Calculated properties

| Compound | Space group | Method | Result |
|---|---|---|---|
| K2YAcTe4 | P2/m | r²SCAN+rVV10 | energy above hull 18 meV/atom; cohesive energy 4.20 eV/atom; density 4.95 g/cm³; formation energy with spin-orbit coupling -1.687 eV/atom |
| Pd3Ga | Cmcm | r²SCAN | absorption of a small sphere in water (400 to 700 nm) 20 μm²/μm³; absorption of a small sphere in water (700 to 1350 nm) 4.8 μm²/μm³ |